Computed values

According to PBE0-D3(BJ)//ωB97X-D3(BJ), the reaction RuO(OH)(g) → Ru(OH)(g) + O(g) (remark: not checked against measurements; a ground state's spin is unsure) has a bond dissociation energy (BDE) at 0 K of 5.02 eV.
At the PBE0-D3(BJ)//ωB97X-D3(BJ) level, the reaction NiOCl(g) → NiCl(g) + O(g) (remark: not checked against measurements) shows a bond dissociation energy (BDE) at 0 K of 3.51 eV.